| Formula | Space group | Theory | Result |
|---|---|---|---|
| ordered Ga0.5Al0.5Sb | R3m, no. 160 | AMSET without the carriers' screening of phonons (r2SCAN's bands fitted to HSE06's, with spin-orbit coupling) | AMSET thermopower at n = 10¹⁹ cm⁻³ and T = 900 K -231 μV/K; polar optical phonon scattering rate of electrons in the pure crystal at 900 K 13.6 per ps; ratio of POP to total scattering rate for electrons in the pristine crystal at T = 900 K 74 %; electrical conductivity at an electron concentration of 10¹⁹ cm⁻³ and 900 K (AMSET) 516 S/cm |
| ordered CdSnAs0.5P1.5 | C2, no. 5 | AMSET without the carriers' screening of phonons (r2SCAN's bands fitted to HSE06's, with spin-orbit coupling) | AMSET thermopower at n = 10¹⁹ cm⁻³ and T = 900 K -148 μV/K; polar optical phonon scattering rate of electrons in the pure crystal at 900 K 28.2 per ps |